Simulation summary

r²SCAN predicts that the B_{O} defect in rhombohedral lanthanum aluminate (space group R-3c) has a distance from the B atom to its nearest neighbour, O (charge +5) of 1.36 Å, a displacement of the B atom from the lattice site (charge +5) of 2.58 Å, a distance from the B atom to its nearest neighbour, O (charge +3) of 1.41 Å, a displacement of the B atom from the lattice site (charge +3) of 0.89 Å, a distance from the B atom to its nearest neighbour, O (charge +2) of 1.49 Å and a displacement of the B atom from the lattice site (charge +2) of 0.87 Å.